DFT results

## Eu in No. 67
r²SCAN+U results
critical temperature for antiferromagnetic order: 414 K
magnetic transition temperature (MFA): 512 K
paramagnetic Curie–Weiss temperature: 258 K
spin-wave bandwidth: 52 meV
maximum spin-wave velocity: 8.6 km/s
smallest spin wave velocity: 7.1 km/s
lab value: Eu (Im-3m): Néel temperature = 94 K; Eu (bcc, Im-3m): Curie-Weiss temperature = 100 K (polycrystal or average)

## LaMn2GeN in Cmcm
r2SCAN results
critical temperature for antiferromagnetic order: 306 K
magnetic transition temperature (MFA): 927 K
spin-wave bandwidth: 147 meV
maximum spin-wave velocity: 60 km/s
smallest spin wave velocity: 17 km/s

## Mg3Sc2Zn2 in No. 65
r2SCAN results
critical temperature for antiferromagnetic order: 121 K
magnetic transition temperature (MFA): 178 K
paramagnetic Curie–Weiss temperature: 167 K
spin-wave bandwidth: 284 meV

## Mg2MnO3 in No. 71
r2SCAN results
critical temperature for antiferromagnetic order: 102 K
magnetic transition temperature (MFA): 243 K
paramagnetic Curie–Weiss temperature: -242 K
spin-wave bandwidth: 26 meV
maximum spin-wave velocity: 12 km/s

## Sr6Ir(CN2)2N3 in P21212
r2SCAN results
critical temperature for antiferromagnetic order: 9.7 K

## CsEuInTe3 in No. 63
r²SCAN+U results
critical temperature for antiferromagnetic order: 1.6 K
magnetic transition temperature (MFA): 5.9 K
paramagnetic Curie–Weiss temperature: -4.1 K

## O8Ru3Sr2 in No. 12
r2SCAN results
critical temperature for antiferromagnetic order: 49 K
magnetic transition temperature (MFA): 348 K
paramagnetic Curie–Weiss temperature: -149 K
spin-wave bandwidth: 81 meV

## Fe2Hf3Ru in No. 123
r2SCAN results
critical temperature for antiferromagnetic order: 430 K
spin-wave bandwidth: 375 meV
maximum spin-wave velocity: 73 km/s

## FeLi2O3 in No. 12
r2SCAN results
critical temperature for antiferromagnetic order: 184 K
magnetic transition temperature (MFA): 375 K
paramagnetic Curie–Weiss temperature: -407 K
spin-wave bandwidth: 51 meV
maximum spin-wave velocity: 18 km/s

## Co2InLa2 in No. 71
r2SCAN results
critical temperature for antiferromagnetic order: 132 K

## Sc5Zn3 in No. 123
r2SCAN results
critical temperature for antiferromagnetic order: 153 K
paramagnetic Curie–Weiss temperature: 294 K

## Co2O3Te in No. 15
r2SCAN results
critical temperature for antiferromagnetic order: 86 K
magnetic transition temperature (MFA): 166 K
paramagnetic Curie–Weiss temperature: -190 K
spin-wave bandwidth: 33 meV
maximum spin-wave velocity: 14 km/s
smallest spin wave velocity: 3.9 km/s

## CoNb4S8 in No. 194
r2SCAN results
critical temperature for antiferromagnetic order: 183 K
magnetic transition temperature (MFA): 247 K
paramagnetic Curie–Weiss temperature: 55 K
spin-wave bandwidth: 78 meV
maximum spin-wave velocity: 23 km/s

## Sr3YCr2O8 in P1
r2SCAN results
critical temperature for antiferromagnetic order: 63 K
magnetic transition temperature (MFA): 179 K
paramagnetic Curie–Weiss temperature: -142 K
spin-wave bandwidth: 53 meV
maximum spin-wave velocity: 20 km/s
smallest spin wave velocity: 2.5 km/s

## Fe3V2Zn in No. 123
r2SCAN results
critical temperature for antiferromagnetic order: 1100 K
maximum spin-wave velocity: 25 km/s
smallest spin wave velocity: 16 km/s

## Br9K3Ti2 in No. 4
r²SCAN+U+rVV10 results
critical temperature for antiferromagnetic order: 1.7 K

## FeLa2 in No. 62
r2SCAN results
critical temperature for antiferromagnetic order: 238 K
magnetic transition temperature (MFA): 312 K
paramagnetic Curie–Weiss temperature: -330 K
spin-wave bandwidth: 101 meV
maximum spin-wave velocity: 53 km/s
smallest spin wave velocity: 33 km/s

## MnO6PtSr in No. 149
r2SCAN results
critical temperature for antiferromagnetic order: 239 K
spin-wave bandwidth: 190 meV

## MnIO2 in R-3m
r2SCAN results
critical temperature for antiferromagnetic order: 241 K
magnetic transition temperature (MFA): 308 K
paramagnetic Curie–Weiss temperature: 233 K
spin-wave bandwidth: 47 meV

## Co2HfMg in No. 225
r2SCAN results
critical temperature for antiferromagnetic order: 503 K
magnetic transition temperature (MFA): 608 K
spin-wave bandwidth: 784 meV
maximum spin-wave velocity: 260 km/s
smallest spin wave velocity: 200 km/s

## Mn3Rb2Se4 in No. 72
r2SCAN results
critical temperature for antiferromagnetic order: 199 K
magnetic transition temperature (MFA): 888 K

## Sc4CoCu2 in Cmmm
r2SCAN results
critical temperature for antiferromagnetic order: 259 K
magnetic transition temperature (MFA): 290 K
paramagnetic Curie–Weiss temperature: 159 K
spin-wave bandwidth: 194 meV
maximum spin-wave velocity: 52 km/s

## Hf2Te4Ti in No. 12
r2SCAN results
critical temperature for antiferromagnetic order: 127 K
paramagnetic Curie–Weiss temperature: 84 K

## FeCH3PO3·H2O in P21
r²SCAN+rVV10 results
critical temperature for antiferromagnetic order: 8.2 K